Simulation summary

We ran r²SCAN on a (110) slab of MoRh3Zn2 [P4/mmm] (slab thickness = 8.0 Å) and found that its γ_surf is 2.2 J/m2. When the (101) surface of YB2C2 [I4/mcm] (12.7 Å film) is calculated with r2SCAN+D3(BJ), the γ_surf is 2.0 J/m2. We ran PBEsol on the (100) surface of RbBa2TaO5 [Immm] (8.1 Å film) and found that its γ_surf is 0.6 J/m2. We ran r²SCAN on a (001) slab of Cs3H2F [Immm] (slab thickness = 13.0 Å) and found that its γ_surf is 0.2 J/m2.